Simulation summary

| compound | symmetry | case | method | remark | result |
|---|---|---|---|---|---|
| single adsorbed Ir atom on Ir(111) surface-alloyed with Mo to 25% of the top layer | - | - | RPBE | not checked against measurements; the added element's arrangement is assumed | lowest hopping diffusion barrier 0.826 eV |
| electron-induced heterolytic cleavage TaOCl3 → TaOCl2⁺ + Cl⁻ in the gas phase | - | - | ωB97M-V//ωB97X-D3(BJ) | not checked against measurements | thermochemical threshold E_th(0 K) 9.97 eV |
| parallel bilayer of CdI2-type ZnCl2 on H-MoTe2 sliding from AbA BcA to AbA CaB stacking | - | atomic planes listed from the bottom, A/B/C for anions, layers strained to share one in-plane unit cell | optB86b-vdW | not checked against measurements | lattice const. 3.526 Å; change in the potential step ΔV = V(vacuum above) − V(vacuum below) 34.7 mV; magnitude of ΔP_2D/2 on switching (out-of-plane dipole per unit area) 0.154 pC/m |
| cubic Sc2O3 | - | interstitial As atom | DD-RSH-CAM | a lower state may be missing; an unsure finite-size correction; the host's gap may be too wide; this method missed its lab check | E(3+/5+) - E_VBM 2.49 eV; E_CBM - E(3+/5+) 4.79 eV |
| SiH2CH2CHCH2 adsorbate on PtSi(011) with Si termination, indexed with axes b < a < c | - | - | RPBE//rev-vdW-DF2 | the same calculation in rev-vdW-DF2 missed its lab check | formation energy relative to CH4(g), SiH4(g) and H2(g) 2.38 eV |
| cyclo[CH(SiCl2)CHCHCHCH]* → Cp* + SiCl2* on Ni-terminated δ-Ni2Si(100) (* = adsorbed, axes b < a < c) | - | - | optB88-vdW//rev-vdW-DF2 | the same calculation in rev-vdW-DF2 missed its lab check | activation energy (E_a) relative to the adsorbed reactant state 1.23 eV |
| amorphous In-Ga-Zn oxide (In:Ga:Zn = 2:3:1) | - | O atom (bonded to 3 Ga; 3.44 Å from the defect) at interstitial H (charge -1; as a hydroxyl; nearest metals Zn at 2.5 Å, Ga at 2.5 Å, Ga at 2.6 Å, Ga at 2.8 Å and Ga at 3.2 Å) | LAK on r2SCAN geometries | such values missed their lab check; a learned potential made the glass; metals trap two of the electrons, and in HSE06 such forms are almost never as stable as charge +1 | ¹⁷O QCC (C_Q) 5.93 MHz |
| Si | - | complex formed by S at a substitutional site and an interstitial N atom, spin state with total moment 0 μB for defect charge +1 and 1 μB for defect charge 0 | DFT-HSE06 | depends on the cell's size; such energies were too low in their lab check | vertical photoionization energy for electron emission from charge state 0 0.06 eV; photon energy of vertical emission on hole capture at charge 0, if radiative 1.08 eV; Franck-Condon photoionization energy for hole release from charge +1 1.13 eV |
| Ru(0001) bearing 6.0 terrace Cl per nm² | - | etch step *RuO + *Cl → RuOCl(g) (the Ru is an adatom, and takes Cl from the terrace), cell area 1.01 nm² | rev-vdW-DF2//r2SCAN+rVV10 | not checked against measurements; a structure isn't fully relaxed; its electronic state is in doubt; other bonds change too; the open-shell product is less sure; the product is barely a minimum | E_des of the gaseous product 4.39 eV |
| the gas-phase ion-pair formation e⁻ + WO2(OH)(OtBu) → WO2(OH)⁻ + OtBu⁺ (rearranged) + e⁻ | - | - | r2SCAN-D4//ωB97X-D3(BJ) | not checked against measurements | thermochemical threshold E_th(0 K) 8.78 eV |
| Si2N2O | #36 | substitutional Al on the Si site, charge +1, spin 1, about C1 symmetry, nucleus: Si with 1 O at 1.61 Å and 3 N at 1.70 to 1.76 Å, 1.76 Å from the atom with the most spin | r2SCAN on HSE06 geometries | the isotropic part lacks core polarization | isotropic hyperfine interaction with the ²⁹Si nucleus 11.8 MHz; ²⁹Si dipolar hyperfine coupling T (A∥ = a_iso + 2T) -0.25 MHz |
| Sc-substituted wurtzite AlN (50% cation-site substitution) | - | (0001) film, equibiaxial strain 0%, one SQS realization, cell contents Al24Sc24N48 | r2SCAN+rVV10 | not checked against measurements | cell length a 3.385 Å; lattice parameter c 4.816 Å |